Crystal & Space group & Case & Functional & Remark & Result \\
\hline
InGaZnO4 (amorphous, low density, 5.24 g/cm³) & - & Zn atom (bonded to 4 O; 2.97 Å from the defect) at an O vacancy holding two H (charge +2; as one H on metal and a hydroxyl; the missing O was bonded to 2 In and 1 Ga; nearest metals Ga at 1.8 Å, In at 2.3 Å, In at 2.4 Å, Ga at 3.2 Å and In at 3.4 Å) & HSE06 on r2SCAN geometries & such values missed their lab check; a learned potential made the glass & ⁶⁷Zn quadrupolar coupling constant C_Q 20.0 MHz \\
gaseous NiCl2(NHMe2) & - & name: dichloro(dimethylamine)nickel & ωB97M-V//ωB97X-D3(BJ) & not checked against measurements; spin-contaminated & vertical ionization potential 9.86 eV \\
gaseous IrO⁺ & - & quintet, cation of: iridium monoxide & ωB97X-D3(BJ) & - & Ir Hirshfeld charge 1.02 e; O Hirshfeld charge -0.02 e; Ir Hirshfeld spin population 2.90; O Hirshfeld spin population 1.10 \\
otherwise H-covered 4H-SiC(000-1) with bilayer steps & - & reaction H2O(g) → OH* + H* (dissociative adsorption; OH goes to the Si atom and H to the C atom) at an atom of a step's edge and a top atom bonded to it (bare Si and bare C), 2.62 nm² cell & transition-state theory on r2SCAN+rVV10 & this method missed its lab check on barriers & decadic logarithm of the rate per available site in 1/s, from the gas phase over the barrier, at 1 Torr and 1600 °C 4.6; lg(k/s⁻¹), adsorbed state → TS, at 1600 °C 12.7 \\
the reaction CuO(cod)* → Cu(cod)* + O* on Cu(111) & - & cod: 1,5-cyclooctadiene & optB88-vdW//rev-vdW-DF2 & the same calculation in rev-vdW-DF2 missed its lab check; the saddle has no imaginary mode on a rigid slab; the top lies below the separated reactants or products & barrier height from the adsorbed reactant to the transition state 0.06 eV \\
isolated neutral Mn–Os diatomic system & - & zero of energy at infinitely separated atoms, lowest electronic state obtained & scalar-relativistic Hartree-Fock & not checked against measurements & interatomic potential at 0.7 Å 704.7 eV; interatomic potential at 0.8 Å 396.2 eV; interatomic potential at 0.9 Å 231.0 eV \\
Si(100)-(2×1), with one H on each dimer atom & - & etch step (*Ge)(*Si)(*SiH)SiH + H2O2(g) → (*Ge)(*SiH)SiH(OH) + *Si(OH) (H2O2 breaking the Si-Si back bond; Ge in place of one of the site's Si neighbours), 1.18 nm² cell & rev-vdW-DF2//r2SCAN+rVV10 & not checked against measurements & adsorption energy of the reactant in the initial state, negative when bound -0.27 eV; ΔE_rxn (separated reactants → product) -3.90 eV \\
dissociation of adsorbed CH3N into adsorbed CH3 and N on Si/Ti-terminated C54 TiSi2(131) (a < b < c setting) & - & - & RPBE//rev-vdW-DF2 & not checked against measurements & ΔE_r (each adsorbed species calculated separately) -0.16 eV \\
gas-phase reaction Sn(iPr)(NMe2)3 + H2O → Sn(NMe2)3(OH) + C3H8 & - & - & PBE0-D3(BJ) & - & imaginary frequency of the transition state (absolute value) 1377 cm^-1; r‡(O···H), breaking 1.251 Å; r‡(Sn···C), breaking 2.507 Å; R_TS(C-H) for bond formation 1.370 Å; R_TS(Sn-O) for bond formation 2.248 Å \\
HfCp(NMe2)3 adsorbed on a free monolayer of h-BN & - & intact molecule, surface coverage 0.74 nm^-2 & ωB97M-V//r2SCAN+rVV10 & not checked against measurements & adsorption energy (negative if bound) -0.81 eV \\
W & No. 229 & vacancy-mediated Na diffusion, replacing tungsten, with a tungsten-site vacancy as its partner & RPBE on r2SCAN geometries & the same calculation in r2SCAN missed its lab check on differences between solutes & activation energy of diffusion with equilibrium vacancies 4.60 eV; activation energy of diffusion at a fixed vacancy concentration 1.36 eV \\
freestanding ZrO2 membrane with (101) faces and 8 cation layers, derived from the polar oIII polymorph (Pca2_1) & - & P ∥ c, 3 H2O(ads) per face, 37 Å² cell & one-shot HSE06 on r2SCAN+rVV10 orbitals and geometries & not checked against measurements; it may have no barrier to the lower form; sensitive to the arrangement of H; only metastable & change in ionization potential relative to the bare film (from the bulk VBM, averaged over both surfaces) -0.41 eV \\
wurtzite BeO & No. 186 & Ga_Be defect, N_defect = 1e20 cm^-3, charge state +1, free-carrier scattering omitted & HSE06 (partly with r2SCAN force constants) + T-matrix and Boltzmann transport & the same calculation in r2SCAN missed its lab check on dopants that give free carriers & mean rate of pure mass-difference scattering of phonons by defects at 3 THz 3.6 ns⁻¹; mean rate of pure mass-difference scattering of phonons by defects at 4 THz 21 ns⁻¹; mean rate of pure mass-difference scattering of phonons by defects at 6 THz 380 ns⁻¹; mean rate of pure mass-difference scattering of phonons by defects at 8 THz 110 ns⁻¹; mean rate of pure mass-difference scattering of phonons by defects at 12 THz 51 ns⁻¹; mean rate of pure mass-difference scattering of phonons by defects at 16 THz 73 ns⁻¹ \\
the gas-phase reaction MoCl5 + SiF(OH)(OSiH3)2 → Mo(OSiF(OSiH3)2)Cl4 + HCl & - & second reactant: a molecular model of a silanol beside a fluoride; surface modeled: silica & transition-state theory with Eckart tunneling on ωB97M-V//ωB97X-D3(BJ) & not checked against measurements & decadic logarithm of the fraction of reactive collisions in the infinite-pressure limit at 100 °C -8.6; decadic logarithm of the fraction of reactive collisions in the infinite-pressure limit at 200 °C -8.4; decadic logarithm of the fraction of reactive collisions in the infinite-pressure limit at 300 °C -8.3; decadic logarithm of the fraction of reactive collisions in the infinite-pressure limit at 400 °C -8.2 \\
amorphous In-Ga-Zn oxide (In:Ga:Zn = 2:1:1) & - & O atom (bonded to 2 In and 1 Ga; 3.12 Å from the defect) at an O vacancy (charge 0; the missing O was bonded to 3 In and 1 Ga; nearest metals In at 1.8 Å, Ga at 1.9 Å, In at 2.6 Å, In at 3.4 Å and In at 3.6 Å) & r²SCAN & such values missed their lab check; a learned potential made the glass & C_Q(¹⁷O) 4.54 MHz; electric-field-gradient (EFG) asymmetry η 0.51 \\
model 2 of the GeO2/Ge(001) interface & - & Ge atom (bonded to 1 O at 1.83 Å and 3 Ge at 2.46 to 2.64 Å; 2.6 Å from the defect's centre; 0.5 Å into the Ge from the interface) at a Ge dangling bond (backed by two O and one Ge) (charge -1; 1.5 Å into the amorphous GeO2 from the interface) in a stack & r2SCAN ΔSCF on HSE06 geometries & atoms' shifts narrowly missed their lab check; one small model of the interface & Ge 2p core-level binding-energy shift ΔE_B from the average peak position inside the pristine germanium -0.42 eV \\
isolated neutral In–Hg diatomic system & - & zero of energy at infinitely separated atoms, lowest electronic state obtained & scalar-relativistic CCSD(T) & not checked against measurements & interatomic potential at 2.6 Å 0.090 eV; interatomic potential at 2.8 Å -0.105 eV \\
the gas-phase ligand exchange Ir(MeCp)(cod) + AlH3 → IrH(cod) + AlH2(MeCp) & - & cod: 1,5-cyclooctadiene & ωB97X-D3(BJ) & - & reaction entropy change ΔS at 298 K and a pressure of 1 bar 58.6 J/(mol K); ZPE contribution to the enthalpy of reaction 3.2 kJ mol⁻¹ \\
MgAl2O4 in the amorphous state & - & reaction Al-O + H2O → Al-OH + H-O of one molecule with one Al-O bond, scission of a representative 1.78 Å bond, with 4 O around the attacked aluminum and 3 Al around the leaving oxygen, whose other bonds lie 112° and 117° from it & r2SCAN+rVV10 & a learned potential made the glass; other bonds change too & ΔZPE of the pre-reaction complex (vs. free molecule + bare glass) 0.12 eV \\
Si–O bond cleavage by aqueous OH⁻ in the low-k organosilicate cluster model Si(CH3)2F-OSiH3 & - & associative pathway, 3 additional explicit waters, etchant concentration 1 mol/L & ωB97M-V/C-PCM//B3LYP-D4 & this method missed its lab check & ΔG of the reactant complex vs. separated reactants (25 °C) 45.5 kJ mol⁻¹; ΔG‡(TS1) vs. separated reactants (Si–O formation, 25 °C) 48.0 kJ mol⁻¹; G_rel of the intermediate (adduct, 25 °C, separated reactants as reference) 20.2 kJ mol⁻¹; free energy of the second transition state (Si–O bond breaking) relative to the isolated reactants at 25 °C 30.7 kJ mol⁻¹; relative Gibbs energy of the post-reaction complex (25 °C, separated reactants as zero) -5.6 kJ mol⁻¹ \\
the gas-phase reaction InCl2(O2CH) → InHCl2 + CO2 & - & - & CCSD(T)//PBE0-D3(BJ) & not checked against measurements & ΔH^‡(298 K), single step 165.0 kJ mol⁻¹ \\
low quartz (SiO2) & - & F_O-C_Si pair, charge 0, spin 1/2, about C1 symmetry, nucleus: Si with 4 O at 1.61 to 1.64 Å, 2.66 Å from the atom with the most spin & r2SCAN on HSE06 geometries & the isotropic part lacks core polarization & isotropic ²⁹Si hyperfine parameter A_iso -5.79 MHz; axial spin-dipolar term b of the ²⁹Si A-tensor (A∥ = a_iso + 2b) -1.57 MHz \\
In-Ga-Zn oxide (amorphous, 5:1:6 metal atomic ratio) & - & Zn atom (neighbours O at 1.92, 1.97 and 1.98 Å; nearest metal Zn at 2.87 Å; 1.93 Å from the defect) at an O vacancy (charge +1; the missing O was bonded to 1 In and 2 Zn; nearest metals Zn at 1.9 Å, Zn at 1.9 Å, In at 2.3 Å, Zn at 2.8 Å and Zn at 3.1 Å) & r²SCAN & a learned potential made the glass; it may ionize in a larger cell; this form is never the stable one in HSE06 & s contribution to the local spin moment in the PAW sphere 0.036 electrons; spin-up minus spin-down p occupancy of the atom's PAW sphere 0.036 electrons; d-projected spin population within the atomic PAW sphere 0.008 electrons \\
Σ13 (510)[001] symmetric tilt grain boundary in diamond-cubic C & - & - & r²SCAN & not checked against measurements; a lower structure may exist & σ_GB (grain boundary energy) 4.124 J/m2; excess volume per unit area 0.25 Å \\
reaction AlI* + H* → Al* + HI* on Al/Ir-terminated IrAl(110) & - & - & RPBE//rev-vdW-DF2 & this method puts whole depositions too far uphill & ΔE_r (each adsorbed species calculated separately) 2.34 eV \\
surface reaction Al(CH3CH(CH3)O)(CH3)(ads) → Al(CH3)(ads) + CH3CH(CH3)O(ads) on Al-terminated γ-TiAl(110) & - & - & optB88-vdW//rev-vdW-DF2 & the same calculation in rev-vdW-DF2 missed its lab check & barrier height from the adsorbed reactant to the transition state 0.54 eV \\
clean (-111) facet of m-HfO2 & - & top Hf atom (originally bonded to 6 O) carrying 1 HCOO (the surface has 1 H on its O atoms), surface area of 1.31 nm² per cell & r2SCAN+rVV10 & - & QTAIM charge of the Hf atom 2.77 e; total Bader charge of the ligands -0.75 e; distance the Hf atom is displaced outwards 0.05 Å; bond length from the Hf atom to its nearest bonded surface atom 2.08 Å; number of remaining Hf–surface bonds 6 \\
formation of 2 H* from surface-bound H2 on the (110) facet of Mo with (CH3)3CN already adsorbed at an areal density of 2.9 nm⁻² & - & in-plane cell area 1.75 nm² & harmonic transition-state theory on rev-vdW-DF2 & this method missed its lab check on clean surfaces' barriers; an adsorbed state may be short-lived; it may split as it lands & log10 of the rate constant of the forward reaction in s⁻¹ at 200 °C 12.9; log10 of the rate constant of the forward reaction in s⁻¹ at 300 °C 12.9; log10 of the rate constant of the forward reaction in s⁻¹ at 400 °C 12.9 \\
L12 LaPb3 & No. 221 & structure optimized with r2SCAN & r2SCAN with spin–orbit coupling + Boltzmann transport with a constant relaxation time & the same calculation in r2SCAN missed its lab check on Hall coefficients for a constant mean free path; the mean Hall coefficient's sign depends on the scattering that is assumed & normal Hall coefficient at 295 K (low field, negative for n-type conduction) 3.81 ×10⁻¹⁰ m³/C \\
WSe2 & No. 194 & 2H phase, stretched in the [0001] direction, transverse and shear stresses relaxed & rev-vdW-DF2 & - & true stress at 1% elongation 0.44 GPa; true stress at 2.5% elongation 0.94 GPa; true stress at 5% elongation 1.47 GPa; true stress at 7.5% elongation 1.72 GPa; true stress at 8.8% elongation 1.79 GPa; true stress at 10% elongation 1.80 GPa \\
In interstitial in a-Al2O3 & - & E_F = E_g/2 above the VBM & DD-PBE0 on r2SCAN geometries & not checked against measurements; a learned potential made the glass & equilibrium charge state 3 e \\
β-Si3N4 & No. 176 & Cr_Si defect, total magnetic moment 3 μB for q = -1 and 4 μB for q = -2 & HSE06 & such energies were too low in their lab check & vertical PL energy, conduction band electron captured by the defect at q = -1 0.87 eV; vertical optical transition energy for electron ionization at q = -2 2.40 eV; vertical luminescence energy for valence-band hole capture, initial defect charge -2 3.37 eV; optical ionization energy (vertical) for hole detrapping from charge -1 4.90 eV \\